{"formula": "orthorhombic ScTi2Sb", "sg": "Cmcm", "xc": "PET-MAD-S 1.6 (machine-learned potential)", "remark": "without LO-TO splitting", "top zone-centre optical mode [1/cm]": 249}
{"formula": "tetragonal V4Al5", "sg": "I4/mmm", "xc": "DFT (PBEsol)", "remark": "without LO-TO splitting", "top zone-centre optical mode [1/cm]": 365}
{"formula": "tetragonal MnFe2Pt", "sg": "I4/mmm", "xc": "MACE-MPA-0 (machine-learned potential)", "remark": "not the ground state; doubtful: it relaxed to a cell whose proportions differ from the given one's by over 8%; without LO-TO splitting", "top zone-centre optical mode [1/cm]": 236}
{"formula": "hexagonal Y3Ni2AuIn3", "sg": "P-62m", "xc": "DFT (PBEsol)", "remark": "without LO-TO splitting", "top zone-centre optical mode [1/cm]": 190}
{"formula": "Mg4In2N", "sg": "I41/amd", "xc": "DFT (PBEsol)", "remark": "without LO-TO splitting", "top zone-centre optical mode [1/cm]": 500}
{"formula": "tetragonal Ba5Sr4", "sg": "I4/mmm", "xc": "DFT (PBEsol)", "remark": "without LO-TO splitting", "top zone-centre optical mode [1/cm]": 88}
{"formula": "tetragonal CaAlSi", "sg": "I4_1md", "xc": "DFT (r2SCAN)", "remark": "without LO-TO splitting", "top zone-centre optical mode [1/cm]": 433}
{"formula": "orthorhombic Tl2O2ClBr", "sg": "Pmm2", "xc": "rVV10", "remark": "without LO-TO splitting", "top zone-centre optical mode [1/cm]": 516}
{"formula": "monoclinic Sr2PdIn2", "sg": "C2/m", "xc": "DFT (PBEsol)", "remark": "without LO-TO splitting", "top zone-centre optical mode [1/cm]": 152}
{"formula": "tetragonal Sr2ScO3Cl", "sg": "P4/nmm", "xc": "DFT (PBEsol)", "remark": "without LO-TO splitting", "top zone-centre optical mode [1/cm]": 652}
{"formula": "cubic VMn2As", "sg": "Fm-3m", "xc": "DFT (r2SCAN)", "remark": "without LO-TO splitting", "top zone-centre optical mode [1/cm]": 328}
{"formula": "hexagonal La2Zn3Al6", "sg": "P-62m", "xc": "DFT (PBEsol)", "remark": "without LO-TO splitting", "top zone-centre optical mode [1/cm]": 401}
{"formula": "tetragonal CaRhGa3", "sg": "I4mm", "xc": "PET-OMat-S (machine-learned potential)", "remark": "without LO-TO splitting", "top zone-centre optical mode [1/cm]": 223}
{"formula": "orthorhombic ordered Cd0.4Hg0.6Te", "sg": "Imm2", "xc": "Stillinger-Weber (force field)", "remark": "without LO-TO splitting", "top zone-centre optical mode [1/cm]": 193}
{"formula": "monoclinic Mg2Pd2Ga3", "sg": "C2/m", "xc": "MACE-MPA-0 (machine-learned potential)", "remark": "without LO-TO splitting", "top zone-centre optical mode [1/cm]": 239}
{"formula": "TaTi2O6", "sg": "P42/mnm", "xc": "SevenNet-l3i5 (machine-learned potential)", "remark": "without LO-TO splitting", "top zone-centre optical mode [1/cm]": 701}
{"formula": "monoclinic CuI2Br", "sg": "P2_1/m", "xc": "DFT (PBEsol)", "remark": "without LO-TO splitting", "top zone-centre optical mode [1/cm]": 168}
{"formula": "trigonal RbKZn2P2", "sg": "P-3m1", "xc": "DFT (PBEsol)", "remark": "without LO-TO splitting", "top zone-centre optical mode [1/cm]": 323}
{"formula": "tetragonal KAg2SbSe4", "sg": "I-42m", "xc": "PET-OMAD-S (machine-learned potential)", "remark": "without LO-TO splitting", "top zone-centre optical mode [1/cm]": 235}
{"formula": "monoclinic In4Sn5", "sg": "C2/m", "xc": "DFT (PBEsol)", "remark": "without LO-TO splitting", "top zone-centre optical mode [1/cm]": 112}
{"formula": "cubic RuFeIrSi", "sg": "F-43m", "xc": "PET-OMat-S (machine-learned potential)", "remark": "without LO-TO splitting", "top zone-centre optical mode [1/cm]": 265}
{"formula": "trigonal Rh2In3", "sg": "P-3m1", "xc": "DFT (PBEsol)", "remark": "without LO-TO splitting", "top zone-centre optical mode [1/cm]": 200}
{"formula": "monoclinic Tl6SePo2", "sg": "C2/m", "xc": "PET-MAD-S 1.6 (machine-learned potential)", "remark": "without LO-TO splitting", "top zone-centre optical mode [1/cm]": 116}
{"formula": "Sc3CoZn2", "sg": "P4/mmm", "xc": "DFT (PBEsol)", "remark": "without LO-TO splitting", "top zone-centre optical mode [1/cm]": 278}